Heusler VMn2Al [Fm-3m], (110) surface, 6.1 Å film
functional: PBE
remark: doubtful
total magnetic moment per atom: 0.80 μB/atom

PtNi3 [C2/c]
functional: RPBE
total magnetic moment per atom: 0.59 μB/atom
experiment: Ni0.75Pt0.25 (alloy): saturation moment per atom = 0.44 μB

CoRh [No. 166], (11-20) surface, 6.5 Å thick layer
functional: PBEsol
total magnetic moment per atom: 1.23 μB/atom

L12 AlFe3, (1 1 1) surface, 10.4 Å thick layer
functional: r2SCAN+rVV10
total magnetic moment per atom: 1.84 μB/atom

CoNPd3 [No. 123]
functional: PBE
total magnetic moment per atom: 0.30 μB/atom

NbO8V2W [No. 47]
functional: PBE
total magnetic moment per atom: 0.30 μB/atom

AlCoCu [No. 216], (1 1 0) surface, 9.7 Å thick layer
functional: PBEsol
total magnetic moment per atom: 0.11 μB/atom

Rh, (311) thin film, ~11 Å thick, outermost Rh replaced by Co
functional: PBEsol
total magnetic moment per atom: 0.48 μB/atom

α′-CoFe
functional: r2SCAN
total magnetic moment per atom: 2.42 μB/atom
experiment: saturation moment per atom = 2.35 μB (CuZn type, 0 K, ordered state)

Co2Fe [No. 139], (0 0 1) surface, 21.3 Å thick layer
functional: LDA
total magnetic moment per atom: 1.82 μB/atom

FeNiTlS2 [I-4m2]
functional: PBE
remark: not the ground state
total magnetic moment per atom: 0.41 μB/atom

Co3Fe2 [No. 139], (0 0 1) surface, 14.2 Å thick layer
functional: PBEsol
total magnetic moment per atom: 2.11 μB/atom

Ba2NbO6Ru [No. 123]
functional: PBEsol
total magnetic moment per atom: 0.10 μB/atom

Heusler InMnNi2, (1 1 0) surface, 6.4 Å thick layer
functional: LDA
total magnetic moment per atom: 1.04 μB/atom

CrTiHfN3 [Imm2], (010) surface, 4.3 Å film
functional: vdW-DF-cx
total magnetic moment per atom: 0.50 μB/atom

CoCu4 [No. 12], (1 0 0) surface, 11.0 Å thick layer
functional: WC
total magnetic moment per atom: 0.31 μB/atom